Simulation summary

orthorhombic Y3BS6 (space group Cmc2_1, orthorhombic) / r2SCAN shifted to the HSE06 gap / index of refraction for a-polarized light (589 nm) 2.58 / refractive index n_b at 589 nm 2.51 / RI at 589 nm (along c) 2.58
Ag4Br3Cl (space group Pmmn) / r2SCAN+rVV10 shifted to the HSE06 gap / index of refraction for a-polarized light (589 nm) 2.10 / refractive index n_b at 589 nm 2.08 / RI at 589 nm (along c) 2.11
orthorhombic HgZnS2 (space group Pna2_1, orthorhombic) / r2SCAN shifted to the HSE06 gap / index of refraction for a-polarized light (589 nm) 2.72 / refractive index n_b at 589 nm 2.77 / RI at 589 nm (along c) 2.81
monoclinic RbBiAuCl6 (space group C2, monoclinic) / r2SCAN+rVV10 shifted to the HSE06 gap / refractive index n at 41° from [100] (λ = 589 nm) 1.82 / 589 nm refractive index along an indicatrix axis inclined at 36° to b 1.94 / 589 nm refractive index along an indicatrix axis inclined at 54° to b 1.96
monoclinic AuSCl5 (space group P2_1/c, monoclinic) / r2SCAN+rVV10 shifted to the HSE06 gap / refractive index n_b at 589 nm 2.08 / refractive index at 589 nm at 40° to the c axis 2.25 / refractive index n at 14° from [100] (λ = 589 nm) 2.54
hexagonal La3CuSnSe7 (space group P6_3, hexagonal) / r2SCAN+rVV10 shifted to the HSE06 gap / RI at 589 nm (polarization ⊥ c) 3.08 / RI at 589 nm (along c) 3.01
CsTlCoBr4 (space group P21/m) / r2SCAN+U+rVV10 shifted to the HSE06 gap / refractive index n_b at 589 nm 1.92 / refractive index n at 49° from [100] (λ = 589 nm) 1.95 / refractive index at 589 nm at 26° to the c axis 1.97
trigonal Rb3CdNp2O9 (space group P-3m1, trigonal) / r2SCAN shifted to the HSE06 gap / RI at 589 nm (polarization ⊥ c) 2.17 / RI at 589 nm (along c) 2.19
monoclinic CsTl2WCl8 (space group P2/m, monoclinic) / r2SCAN+U+rVV10 shifted to the HSE06 gap / refractive index at 589 nm at 40° to the c axis 1.94 / refractive index n_b at 589 nm 2.12 / refractive index n at 19° from [100] (λ = 589 nm) 2.10
orthorhombic Fr3VCl6·4H2O (space group Immm, orthorhombic) / r2SCAN+U shifted to the HSE06 gap / index of refraction for a-polarized light (589 nm) 1.59 / refractive index n_b at 589 nm 1.63 / RI at 589 nm (along c) 1.58
monoclinic KInSb (space group C2/m, monoclinic) / r2SCAN+rVV10 shifted to the HSE06 gap / refractive index at 589 nm at 8° to the c axis 3.28 / refractive index n_b at 589 nm 4.20 / refractive index (589 nm, nearly ⊥ bc plane) 4.40
SrSe4Br6 (space group P-1) / r2SCAN+rVV10 shifted to the HSE06 gap / refractive index n at 28° from [100] (λ = 589 nm) 2.70 / 589 nm refractive index along an indicatrix axis inclined at 26° to b 3.01 / refractive index at 589 nm at 12° to the c axis 3.16